Simulation summary

SevenNet-l3i5 (machine-learned potential) gives platinum gold oxide (PtAuO₂) (P2/m, no. 10) (remark: without LO-TO splitting) a highest zone-center phonon frequency of 642 cm-1. MACE-MPA-0 (machine-learned potential) gives the Cr-Rh-Ni compound CrRhNi₂ (F222, no. 22) a shear modulus (Hill average) of 113.0 GPa, a Young's modulus (Hill average) of 287.4 GPa, a Poisson's ratio (Hill average) of 0.272, a longitudinal speed of sound in a polycrystal of 6.201 km/s, a transverse speed of sound in a polycrystal of 3.471 km/s and an elastic Debye temperature of 501.7 K.